Computed values

Compound & Space group & System & Functional & Theoretical energy gap [eV] \\
\hline
Hf4SbAsP2 & P-6m2 & - & rev-vdW-DF2 & 0.00 \\
Au12In3Sb & Fmm2 & - & HSE03 & 0.00 \\
In2Al3As5 & Cm & (010) surface, 6.2 Å film & HISS & 1.27 \\
ordered CaSe0.8Te0.2(0 0 1) surface & I4/m & film 11.9 angstroms in thickness & HSE12+SOC & 3.16 \\
Pt7Ag2(0001) surface & P-31m & film 13.8 angstroms in thickness & rev-vdW-DF2 & 0.00 \\
Cs3ClBr2(10-10) surface & P-3m1 & film 4.3 angstroms in thickness & DFT-r2SCAN & 4.11 \\
Ta2Nb2CN3 & P-3m1 & (11-20) surface, 7.7 Å film & HSE12 & 0.00 \\
KOsOBr4 & C2/m & - & r2SCAN+rVV10 & 0.00 \\
SrAu3 & R-3m & (11-20) surface, 7.0 Å film & DFT-r2SCAN & 0.00 \\
potassium hexafluoroarsenate (KAsF6) & C2/m & - & HISS & 9.56 \\
La2PdIn2 & C2/m & - & DFT-r2SCAN & 0.00 \\
LuPb2(1 0 1) surface & I4/mmm & film 14.5 angstroms in thickness & DFT-HSE06 & 0.00 \\
PbAl2ZrO6(10-10) surface & P-3m1 & film 6.0 angstroms in thickness & DFT-PBEsol & 1.98 \\
YIr2GaSi & P4/nmm & (100) surface, 6.1 Å film & DFT-HSE06 & 0.00 \\
ZrNi5Pt3 & Imm2 & - & PBEsol+DMFT & 0.00 \\
HfZrSn2Se8 & - & 2D slab & DFT-PBEsol & 0.00 \\